| formula | space group | system | theory | remark | ΔE_sub [eV] |
|---|---|---|---|---|---|
| CaZrIr4Si4 | P4/mmm | Al substituting for Si (site 2 of 2), 1 in 16 | PET-MAD-S 1.6 (machine-learned potential) | - | 0.57 |
| Chevrel-phase Mo3Te4 | - | substitutional Mn impurity at the Mo site, sublattice concentration 1/12 | r2SCAN+rVV10 | - | 0.53 |
| Ge2Si5C | Cm | B substituting for Si (site 4 of 5), 1 in 30 | r2SCAN+D3(BJ)-ATM+SOC | doubtful: it includes the strain energy of another functional's geometry | 1.71 |
| Li2Nb2Se3S | P3m1 | substitutional W impurity at the Nb site (next to 3 S and 3 Se), sublattice concentration 1/8 | SevenNet-0 (machine-learned potential) | - | 1.98 |
| ZrAu | P4/nmm | Pd substituting for Au, 1 in 16 | DFT-HSE06 | doubtful: it includes the strain energy of another functional's geometry | -0.38 |
| NiAs-type aluminum arsenide | - | substitutional Nb impurity at the Al site, sublattice concentration 1/36 | MACE-MPA-0 (machine-learned potential) | - | -0.14 |
| brownmillerite dicalcium aluminate | - | substitutional Ta impurity at the Ca site, sublattice concentration 1/8 | DFT-r2SCAN | - | 6.42 |
| La2Pt3As | Fmmm | substitutional P impurity at the As site, sublattice concentration 1/6 | vdW-DF2 | doubtful: it includes the strain energy of another functional's geometry | -0.45 |